## GaAl$_5$P$_3$Bi$_3$ (#25)
DFT (PBEsol) results
remark: without LO-TO splitting
highest zone-center phonon: 407 cm-1

## Mg2Cd4TeSSe4 (C2/m), (001) in-plane biaxial strain of -0.75%
N12 results
remark: without LO-TO splitting
highest zone-center phonon: 234 cm-1